First-principles data

Task: estimate the optB88-vdW on rev-vdW-DF2 geometries result for an ordered monolayer of the carboxylic acid C12H25NO2 (R-COOH → RCOO* + ½ H2, R = 11-aminoundecyl) on bare Cu(111) surface (3.64 molecules/nm², 1 per cell) (remark: this kind of calculation missed its lab check; such changes were mostly too negative; noisy by about 0.05 eV).
Answer: ΔWF upon coating -1.49 eV

Task: estimate the optB88-vdW on rev-vdW-DF2 geometries result for an ordered monolayer of the alkyne C14H26 (R-C≡CH → RCC* + ½ H2, R = dodecyl) on bare Mo(110) (4.09 molecules per nm², 2 per cell) (remark: this kind of calculation missed its lab check; such changes were mostly too negative; noisy by about 0.05 eV).
Answer: ΔWF upon coating -0.81 eV

Q: What does optB88-vdW on rev-vdW-DF2 geometries give for an ordered monolayer of the carboxylic acid C11H5F17O2 (R-COOH → RCOO* + H*, R = 1H,1H,2H,2H-perfluorodecyl, H* on a surface anion) on pristine (-111) facet of monoclinic-phase HfO2 (3.44 molecules/nm², 3 per cell) (remark: this kind of calculation missed its lab check; such changes were mostly too negative)?
A: The vacuum level shift ΔE_vac on coating, excluding band bending is -0.47 eV.

Q: What does r2SCAN+rVV10 on rev-vdW-DF2 geometries give for an ordered monolayer of the thiol C11H25NS (R-SH → RS* + H*, R = 11-aminoundecyl, H* on a surface anion) on bare α-Al2O3(0001) (2.56 molecules per nm², 1 per cell) (remark: this kind of calculation missed its lab check; such changes were mostly too negative)?
A: The vacuum level shift ΔE_vac on coating, excluding band bending is -0.13 eV.

Q: What does r2SCAN+rVV10 on rev-vdW-DF2 geometries give for an ordered monolayer of the alkyne C8H6 (Si-H* + R-C≡CH → Si-CH=CHR*, R = phenyl) on Si(111):H (1 H per topmost Si) (3.13 molecules/nm², 2 per cell) (remark: this kind of calculation missed its lab check; such changes were mostly too negative)?
A: The vacuum level shift ΔE_vac on coating, excluding band bending is -0.83 eV.

Q: What does rev-vdW-DF2 give for an ordered monolayer of the thiol C12H10S (R-SH → RS* + ½ H2, R = biphenyl-4-yl) on bare W(110) surface (3.54 molecules/nm², 1 per cell) (remark: this kind of calculation missed its lab check; such changes were mostly too negative)?
A: The ΔWF upon coating is -1.48 eV.

Task: estimate the r2SCAN+rVV10 on rev-vdW-DF2 geometries result for an ordered monolayer of the alcohol C4H10O (R-OH → RO* + H*, R = butyl, H* on a surface anion) on bare Cu2O(111) (3.23 molecules per nm², 1 per cell) (remark: this kind of calculation missed its lab check; such changes were mostly too negative; a non-stoichiometric surface may be more stable; protons moved, so the layer isn't quite the equation's product; includes a rearrangement of the surface).
Answer: vacuum level shift ΔE_vac on coating, excluding band bending -1.93 eV

Task: estimate the rev-vdW-DF2 result for an ordered monolayer of the sulfonic acid C4H10O3S (R-SO3H → RSO3* + H*, R = butyl, H* on a surface anion) on clean (101) facet of anatase-phase TiO2 (2.58 molecules/nm², 1 per cell) (remark: this kind of calculation missed its lab check; such changes were mostly too negative).
Answer: vacuum level shift ΔE_vac on coating, excluding band bending -0.19 eV

Task: estimate the optB88-vdW on rev-vdW-DF2 geometries result for an ordered monolayer of the carboxylic acid C9H18O2 (R-COOH → RCOO* + ½ H2, R = octyl) on bare Ru(0001) surface (3.97 molecules/nm², 1 per cell) (remark: this kind of calculation missed its lab check; such changes were mostly too negative; noisy by about 0.05 eV).
Answer: ΔWF upon coating -1.55 eV

Q: What does r2SCAN+rVV10 on rev-vdW-DF2 geometries give for an ordered monolayer of the thiol C8H18S (R-SH → RS* + ½ H2, R = octyl) on bare Co(0001) surface (4.76 molecules/nm², 1 per cell) (remark: this kind of calculation missed its lab check; such changes were mostly too negative)?
A: The ΔWF upon coating is -1.96 eV.